Computed values

Formula	Symmetry	System	Functional	Remark	Result
monoclinic InGaZnO4	P2/m	Al incorporated on the Ga sublattice complexed with an O vacancy (Al(Ga)–V(O)), with its cations ordered, on the O site with 2 Ga + 2 Zn neighbours at a mean 1.99 Å, net spin 1 μB at charge +1 and 0 μB at charge 0, in a metastable form at charge +1	HISS + one-dimensional multiphonon theory with HSE06 coupling	one charge is never the lowest (negative U); the pair isn't bound at some charges; near or past the s-wave limit, so it only shows fast capture; such values missed their lab check badly, and real capture can be far faster	direct multiphonon capture cross-section at 300 K (electron capture at charge +1) 3.8e-12 cm²
hexagonal GaN	-	Mn incorporated on the Ga sublattice complexed with a Ga vacancy (Mn(Ga)–V(Ga)), net spin 5 μB at charge 0 and 4 μB at charge -1	r2SCAN + one-dimensional multiphonon theory with HSE06 coupling	the spin is unsure; a lower electronic state was found; from an extrapolated curve; such values missed their lab check badly, and real capture can be far faster	direct multiphonon capture cross-section at 300 K (electron capture at charge 0) 6.8e-24 cm²
diamond cubic Si	-	substitutional Se complexed with substitutional Se (Se(Si)–Se(Si)), net spin 1 μB at charge +1 and 0 μB at charge 0	HSE06 + one-dimensional multiphonon theory	depends on the cell's size; from an extrapolated curve; other routes probably dominate; such values missed their lab check badly, and real capture can be far faster	direct multiphonon capture cross-section at 300 K (electron capture at charge +1) 8.5e-16 cm²; direct multiphonon capture cross-section at 150 K (electron capture at charge +1) 4.8e-16 cm²; direct multiphonon capture cross-section at 450 K (electron capture at charge +1) 1.5e-15 cm²; direct multiphonon capture coefficient at 300 K (electron capture at charge +1) 1.8e-08 cm³/s; activation energy of the capture cross-section near 300 K (electron capture at charge +1) 0.03 eV
m-HfO2	-	Cu incorporated on the Hf sublattice (Cu(Hf)), net spin 1 μB at charge 0 and 2 μB at charge -1, in a metastable form at charge -1	DD-r2SCAN + one-dimensional multiphonon theory with HSE06 coupling	the same atoms are lower as another defect; the host also self-traps holes; near or past the s-wave limit, so it only shows fast capture; such values missed their lab check badly, and real capture can be far faster	direct multiphonon capture cross-section at 300 K (hole capture at charge -1) 5.4e-15 cm²
β-Si3N4	-	interstitial Pt atom (Pt(i)), net spin 0 μB at charge 0 and 1 μB at charge -1	HSE06 + one-dimensional multiphonon theory	one charge is never the lowest (negative U); such values missed their lab check badly, and real capture can be far faster	direct multiphonon capture cross-section at 300 K (electron capture at charge 0) 8.1e-16 cm²; direct multiphonon capture cross-section at 150 K (electron capture at charge 0) 9.9e-16 cm²; direct multiphonon capture cross-section at 450 K (electron capture at charge 0) 7.7e-16 cm²; direct multiphonon capture coefficient at 300 K (electron capture at charge 0) 1.1e-08 cm³/s; activation energy of the capture cross-section near 300 K (electron capture at charge 0) 0.00 eV
low quartz (SiO2)	-	Y incorporated on the Si sublattice (Y(Si)), net spin 2 μB at charge +1 and 1 μB at charge 0	DD-r2SCAN + one-dimensional multiphonon theory with HSE06 coupling	it has rearranged away from the named sites; the same atoms are lower as another defect; from an extrapolated curve; other routes probably dominate; such values missed their lab check badly, and real capture can be far faster	direct multiphonon capture cross-section at 300 K (hole capture at charge 0) 1e-17 cm²
4H-SiC	P63mc	Pd incorporated on the Si sublattice (Pd(Si)), on the hexagonal site of Si, net spin 2 μB at charge 0 and 3 μB at charge -1	r2SCAN + one-dimensional multiphonon theory with HSE06 coupling	other routes probably dominate; such values missed their lab check badly, and real capture can be far faster	direct multiphonon capture cross-section at 300 K (electron capture at charge 0) 3.8e-21 cm²
β-Ga2O3	C2/m	As on O's site, on the O site with 3 Ga neighbours at a mean 1.91 Å, net spin 1 μB at charge 0 and 0 μB at charge -1	HSE06 + one-dimensional multiphonon theory	one charge is never the lowest (negative U); such values missed their lab check badly, and real capture can be far faster	direct multiphonon capture cross-section at 300 K (electron capture at charge 0) 2.1e-15 cm²; direct multiphonon capture cross-section at 150 K (electron capture at charge 0) 2.8e-15 cm²; direct multiphonon capture cross-section at 450 K (electron capture at charge 0) 1.7e-15 cm²; direct multiphonon capture coefficient at 300 K (electron capture at charge 0) 4.7e-08 cm³/s; activation energy of the capture cross-section near 300 K (electron capture at charge 0) -0.01 eV
zinc-blende SiGe	F-43m	Ta on Si's site, an ordered alloy, net spin 0 μB at charge +1 and 1 μB at charge 0, in a metastable form at charge +1	HSE06 + one-dimensional multiphonon theory	other routes probably dominate; such values missed their lab check badly, and real capture can be far faster	direct multiphonon capture cross-section at 300 K (hole capture at charge 0) 1.1e-19 cm²; direct multiphonon capture cross-section at 150 K (hole capture at charge 0) 9.7e-20 cm²; direct multiphonon capture cross-section at 450 K (hole capture at charge 0) 1.1e-19 cm²; direct multiphonon capture coefficient at 300 K (hole capture at charge 0) 1.8e-12 cm³/s; activation energy of the capture cross-section near 300 K (hole capture at charge 0) 0.00 eV
monoclinic ZrO2	P21/c	Hg on Zr's site, net spin 1 μB at charge -3 and 0 μB at charge -4	DD-r2SCAN + one-dimensional multiphonon theory with HSE06 coupling	one charge is never the lowest (negative U); it has rearranged away from the named sites; other routes probably dominate; the repulsion is overstated; such values missed their lab check badly, and real capture can be far faster	direct multiphonon capture cross-section at 300 K (electron capture at charge -3) 3.7e-22 cm²